Calculated properties

α-quartz SiO2 (P3221), interstitial Fe, net spin 3 μB at charge -1 and 2 μB at charge -2, in a metastable form at charge -1 by HISS (remark: this method missed its lab check) -> transition level above valence band (-1/-2) 7.46 eV, transition level below conduction band (-1/-2) 1.52 eV
zircon-type hafnium(IV) silicate, Ga_i, in the energetically most favorable arrangement on its migration route by DFT (r2SCAN) (remark: not checked against measurements) -> relaxation volume (charge +3, Fermi level at the valence band top) 11.2 Å³, relaxation volume (charge +3, Fermi level at the conduction band bottom) 23.1 Å³
HCl on the Si-terminated PtSi(011) surface (axes b < a < c) by optB88-vdW//rev-vdW-DF2 (remark: the same calculation in rev-vdW-DF2 missed its lab check) -> adsorption energy (negative if bound) -0.28 eV
Al3Pt2 (P-3m1, no. 164), V_Al by DFT (r2SCAN) (remark: this method missed its lab check on diffusion in compounds) -> effective formation energy (stoichiometric crystal at 300 °C) 1.72 eV
Ta at the Σ19 (116)[1-10] STGB in bcc Mo, 0.61 nm² per solute atom by RPBE (remark: only its sign in r2SCAN was checked against measurements) -> Rice-Wang change in the work of separation per solute atom (negative if embrittling) (solute at its most stable site on either fracture surface) 0.29 eV
gas-phase dissociation Hf(vinyl)Cl3 → Hf(vinyl)Cl2 + Cl by B2GP-PLYP-D3(BJ)//ωB97X-D3(BJ) (remark: not checked against measurements) -> bond dissociation energy at 0 K 5.31 eV
monoclinic HfO2 (P21/c), N on O's site next to Sn on Hf's site, charge -1, on the O site with 4 Hf at 2.14 to 2.25 Å, atom: N with 1 Sn at 2.06 Å, 3 Hf at 2.15 to 2.21 Å and 1 O at 2.57 Å, part of the defect by DFT (r2SCAN) -> Bader charge of N (ground state) -1.64 e
a-InGaZnO4 cooled at a rate of 3 × 10¹² K/s, Zn atom (neighbours O at 1.89, 1.93, 2.09 and 2.23 Å; nearest metal Zn at 2.91 Å; 2.14 Å from the defect) at an O vacancy (charge +2; the missing O was bonded to 1 In, 1 Ga and 2 Zn; nearest metals Zn at 2.1 Å, Zn at 2.2 Å, Ga at 2.2 Å, In at 2.3 Å and Ga at 2.9 Å) by DFT (r2SCAN) (remark: not checked against measurements; a learned potential made the glass; without the cell's charged background, about 0.2 eV higher per unit of positive charge; with the core hole its sign may differ) -> initial-state Zn 1s binding-energy shift (relative to its element's mean in the defect-free film) 0.51 eV, initial-state Zn 1s binding-energy shift (relative to the same atom without the defect) 0.51 eV
an adlayer of Me-amd on Al/Ni-terminated NiAl(110), 0.94 nm² cell, Me-amd: N,N'-dimethylacetamidinate by rev-vdW-DF2 -> work function (4.3 per nm²) 2.29 eV, mean Bader charge per adsorbate (4.3 per nm²) -0.96 e
vapor-phase Al(AsH3) splitting into one aluminum atom and AsH3 by ωB97M-V//ωB97X-D3(BJ) (remark: not checked against measurements) -> bond dissociation energy at 0 K 0.15 eV
elementary step *HCHO → *CH2 + *O on the Ni/Si-terminated (010) facet of NiSi in the cell setting with b < a < c by rev-vdW-DF2 (remark: not checked against measurements) -> reaction energy (each species adsorbed separately) -0.98 eV
TiN(111), with a full layer of O in the places of the next N, and H on one O in three, surface Ti atom (bonded to 3 O and 3 N; 1.1 Å below the surface's top heavy atom; one of 12 alike) by RPBE ΔSCF on r2SCAN+rVV10 geometries (remark: its lab check passed, but had no case like this; an idealized termination) -> core-level Ti 2p3/2 binding-energy shift (relative to the substrate's own line) 0.28 eV
clean (-111)-oriented monoclinic ZrO2 surface, Si atom (in SiH3; bonded to 3 H, and to O of the surface) of reacted Si2H6 (split into SiH3 (on O) and SiH3 (on Zr)), adsorbate coverage of 0.75 per nm² by PBEsol ΔSCF on r2SCAN+rVV10 geometries (remark: not checked against measurements; other products may be lower) -> core-level Si 2p3/2 binding-energy shift (relative to Si bonded to 3 H and Si in gaseous Si2H6) -0.52 eV
gaseous WCl2Br3⁻, triplet, anion of: tribromodichlorotungsten by PBE0-D3(BJ)//ωB97X-D3(BJ) (remark: the singlet is spin-contaminated, so the true gap is probably about twice this) -> electronic energy of the singlet relative to the triplet 0.34 eV
cubic Y2O3 (Ia-3), N on O's site next to a vacancy of O, in its lowest form at each charge by DFT (r2SCAN) (remark: the supercell may bias an open shell's anisotropy; not checked against measurements) -> lowest principal value of the elastic dipole (positive if it expands the crystal) (charge 0) 1.5 eV, middle principal value of the elastic dipole (positive if it expands the crystal) (charge 0) 2.8 eV, highest principal value of the elastic dipole (positive if it expands the crystal) (charge 0) 5.9 eV
Li2PtSb (F-43m, no. 216), DFT-r2SCAN optimised crystal structure by r2SCAN+SOC + Boltzmann transport with a constant mean free path (remark: not checked against measurements) -> transverse orbital magnetoresistance Δρ/ρ (averaged over three axes, with field times mean free path at 100 T nm) 0.47 %, transverse orbital magnetoresistance Δρ/ρ (averaged over three axes, with field times mean free path at 1000 T nm) 18 %, longitudinal orbital magnetoresistance Δρ/ρ (averaged over three axes, with field times mean free path at 100 T nm) 0.41 %, longitudinal orbital magnetoresistance Δρ/ρ (averaged over three axes, with field times mean free path at 1000 T nm) 12 %